DFT results

gas-phase reaction SeH(NiPr2) → SeH(NHiPr) + propene by r²SCAN-D4//PBE0-D3(BJ) (remark: not checked against measurements) => enthalpy change of the reaction at 298 K 66.4 kJ/mol
gas-phase reaction RhF3 + H2 → RhHF2 + HF by PBE0-D3(BJ) (remark: not checked against measurements) => enthalpy change of the reaction at 298 K -91.3 kJ/mol, reaction entropy ΔSr (298 K, 1 bar) 18 J/(mol K)
gas-phase reaction Ir(EtCp)(chd) → Ir(chd) + EtCp, chd: 1,3-cyclohexadiene by rev-vdW-DF2//PBE0-D3(BJ) (remark: not checked against measurements) => molar reaction enthalpy at 298 K 487.7 kJ/mol
gas-phase reaction AlH2(iPr-amd) → AlH2(CH3) + CH3CH(CH3)NCNCH(CH3)CH3, iPr-amd: N,N'-diisopropylacetamidinate by optB88-vdW//PBE0-D3(BJ) (remark: not checked against measurements) => molar reaction enthalpy at 298 K 252.3 kJ/mol
gas-phase reaction SiI3CH2CHCH2 → SiI2CH2CHCH2 + I by r²SCAN-D4//PBE0-D3(BJ) (remark: not checked against measurements) => molar reaction enthalpy at 298 K 276.0 kJ/mol
gas-phase reaction CH3Br → CH3 + Br by RPBE//PBE0-D3(BJ) => molar reaction enthalpy at 298 K 272.0 kJ/mol
gas-phase reaction SiBr(CH3)3 → C2H6 + SiBrCH3 by r²SCAN-D4//PBE0-D3(BJ) (remark: not checked against measurements) => molar reaction enthalpy at 298 K 259.3 kJ/mol
gas-phase oxidative addition Ru(chd)(CO)2 + CH4 → RuH(CH3)(chd)(CO)2, chd: 1,3-cyclohexadiene by PW6B95-D3(BJ)//ωB97X-D3(BJ) (remark: the same calculation in ωB97M-V missed its lab check on transition metals' reaction enthalpies; a species has a lower, rearranged form) => ΔH of reaction at 298 K 58.0 kJ/mol
homogeneous gas reaction SiH2I2 + OH → SiHI2 + H2O (abstraction route) by ωB97M-V//ωB97X-D3(BJ) => ΔH of reaction at 298 K -122.9 kJ/mol, reaction Gibbs energy ΔrG at 100 °C and 1 bar -128.2 kJ/mol, reaction Gibbs energy ΔrG at 200 °C and 1 bar -129.5 kJ/mol, reaction Gibbs energy ΔrG at 300 °C and 1 bar -130.7 kJ/mol, reaction Gibbs energy ΔrG at 400 °C and 1 bar -131.9 kJ/mol
gas-phase insertion reaction of SiH2 with TiF4 giving Ti(SiH2F)F3 by r²SCAN-D4//ωB97X-D3(BJ) (remark: the same calculation in ωB97M-V missed its lab check on transition metals' reaction enthalpies) => ΔH of reaction at 298 K -157.0 kJ/mol
the gas-phase reaction Mo((CH3)3CN)2(N(CH3)2)2 → Mo((CH3)3CN)2(CH3NCH2) + HN(CH3)2 by optB88-vdW//PBE0-D3(BJ) (remark: not checked against measurements) => molar reaction enthalpy at 298 K 218.7 kJ/mol
gas-phase ligand exchange Rh(C2H4)2(acac) + BH3 → RhH(C2H4)2 + BH2OC(CH3)(CHC(CH3)(O)), acac: acetylacetonate by ωB97M-V//ωB97X-D3(BJ) (remark: not checked against measurements) => ΔH of reaction at 298 K -42.8 kJ/mol, reaction Gibbs energy ΔrG at 100 °C and 1 bar -58.3 kJ/mol, reaction Gibbs energy ΔrG at 200 °C and 1 bar -62.8 kJ/mol, reaction Gibbs energy ΔrG at 300 °C and 1 bar -67.1 kJ/mol, reaction Gibbs energy ΔrG at 400 °C and 1 bar -71.5 kJ/mol
gas-phase reaction Si(CH3)2(N(CH3)2)2 + Si(NH2)4 → Si(CH3)2(NH2)(N(CH3)2) + Si(NH2)3(N(CH3)2), second reactant: a molecular model of an amino group; surface modeled: silicon nitride by PW6B95-D3(BJ)//ωB97X-D3(BJ) (remark: not checked against measurements) => ΔH of reaction at 298 K 5.3 kJ/mol
gas-phase reaction Al(C2H5)2F → Al(C2H5)(CH2)F + CH3 by RPBE//PBE0-D3(BJ) (remark: not checked against measurements) => molar reaction enthalpy at 298 K 311.4 kJ/mol
gas-phase reaction POCl3 + NH3 → POCl2(NH2) + HCl by r²SCAN-D4//PBE0-D3(BJ) (remark: not checked against measurements) => enthalpy change of the reaction at 298 K -21.4 kJ/mol
gas-phase reaction Hf(iBu)(NMe2)3 → HfH(NMe2)3 + Me2C=CH2 by ωB97M-V//PBE0-D3(BJ) (remark: not checked against measurements) => enthalpy change of the reaction at 298 K 100.3 kJ/mol, Gibbs free energy of reaction at 298 K and 1 bar 50 kJ/mol, Gibbs free energy of reaction at 500 K and 1 bar 12 kJ/mol, Gibbs free energy of reaction at 700 K and 1 bar -25 kJ/mol